Calculated properties

PBEsol+U predicts that a Zn-on-Al substitution in AlO3Sc in R32 (on 1 of 8 sublattice sites) has a total spin moment per cell of 0.991 Bohr magnetons and a largest atomic spin magnetic moment of 0.099 Bohr magnetons.
GGA-PBEsol gives a neutral In vacancy (site 1 of 5) in AlIn5N6 in P3m1 (cell size N_atoms = 36) a total spin moment per cell of 2.96 Bohr magnetons and a largest atomic spin magnetic moment of 0.569 Bohr magnetons.
GGA-PBE gives a neutral Ca vacancy in Ca2IN in R-3m (cell size N_atoms = 28) a total spin moment per cell of 1.999 Bohr magnetons and a largest atomic spin magnetic moment of 0.354 Bohr magnetons.
GGA-PBEsol gives an In-on-Mg substitution in zincblende MgSe in F-43m (on 1 of 27 sublattice sites) (remark: doubtful) a total spin moment per cell of 0.353 Bohr magnetons and a largest atomic spin magnetic moment of 0.063 Bohr magnetons.
GGA-PBEsol predicts that a Ca-on-Y substitution in NbO4Y in P2/c (on 1 of 4 sublattice sites) has a total spin moment per cell of 0.914 Bohr magnetons and a largest atomic spin magnetic moment of 0.057 Bohr magnetons.
r²SCAN predicts that a Ga-on-Sn substitution (next to 4 S and 2 Se) in ordered SnS1.25Se0.75 in R3m (12.5% Ga-doped) (remark: doubtful) has a total spin moment per cell of 0.998 Bohr magnetons and a largest atomic spin magnetic moment of 0.187 Bohr magnetons.
r²SCAN predicts that a Na-on-Ca substitution in ordered Sr0.5Ca0.5TiO3 in I-42m (on 1 of 4 sublattice sites) (remark: doubtful) has a total spin moment per cell of 0.328 Bohr magnetons and a largest atomic spin magnetic moment of 0.024 Bohr magnetons.
GGA-PBEsol predicts that a neutral P vacancy in cubic InP in F-43m (cell size N_atoms = 32) (remark: doubtful) has a total spin moment per cell of 0.309 Bohr magnetons and a largest atomic spin magnetic moment of 0.013 Bohr magnetons.
GGA-PBEsol gives a neutral Cd vacancy in ordered Cd0.25Mg0.75O in Pm (cell size N_atoms = 32) a total spin moment per cell of 2 Bohr magnetons and a largest atomic spin magnetic moment of 0.319 Bohr magnetons.
PBE0 gives a Ru-on-Ga substitution in GaP in P3m1 (on 1 of 18 sublattice sites) (remark: doubtful) a total spin moment per cell of 1 Bohr magnetons.
r²SCAN gives Cu substituting for Ni in NiAl2O4 in Fd-3m (1 in 4) a total spin moment per cell of 7 Bohr magnetons and a largest atomic spin magnetic moment of 1.665 Bohr magnetons.
r²SCAN predicts that a vanadium-on-Ge substitution in GeO5SrTi in P21/c (on 1 of 4 sublattice sites) has a total spin moment per cell of 1 Bohr magnetons and a largest atomic spin magnetic moment of 0.557 Bohr magnetons.
GGA-PBEsol gives P substituting for O (site 3 of 3) in GeSn3O8 in Immm (1 in 16) a total spin moment per cell of 1 Bohr magnetons and a largest atomic spin magnetic moment of 0.307 Bohr magnetons.
GGA-PBE predicts that a Ga-on-Mg substitution in Lu2MgS4 in I41/amd (on 1 of 4 sublattice sites) (remark: doubtful) has a total spin moment per cell of 0.000 Bohr magnetons and a largest atomic spin magnetic moment of 0.000 Bohr magnetons.
PBE+D3(BJ) gives a Sb-on-Se substitution (site 3 of 4) in ordered In0.25Ga0.75Se in P3m1 (-1% equibiaxial strain parallel to (0001), Sb doping level 6.25%) (remark: doubtful: the moment doesn't fit the electron count, so bands are partly filled on this k-mesh) a total spin moment per cell of 0.557 Bohr magnetons and a largest atomic spin magnetic moment of 0.137 Bohr magnetons.
PBE+D4 gives a neutral Cu-on-Ga antisite defect in ordered CuGa0.5Al0.5S2 in I-4 (cell size N_atoms = 32) (remark: doubtful: the moment doesn't fit the electron count, so bands are partly filled on this k-mesh) a total spin moment per cell of 0.592 Bohr magnetons and a largest atomic spin magnetic moment of 0.056 Bohr magnetons.